1. a free-standing (001) film of 6 cation layers cut from polar orthorhombic (Pca21) ZrO2, polar axis c, with 1 × (O replaced by N on the positive face and O replaced by F on the negative face) per 27 Å² cell: r2SCAN+rVV10 (remark: not checked against measurements) surface energy γ (mean of both faces, relative to the crystal and free HF and NH3 and H2O at 0 K) 2.4 J/m2, energy relative to the bulk monoclinic (P21/c) phase and free HF and NH3 and H2O at 0 K 706.6 meV per cation, E_rel of the parent crystal (reference: bulk monoclinic P21/c) 34.8 meV per cation, vacuum level on the side the polarization points toward minus that on the opposite side 0.48 eV